First-principles data

When ordered AlP0.6As0.4 [R3m, #160] is calculated with GFN1-xTB (tight binding), the volume is 21.5 Å³ per atom.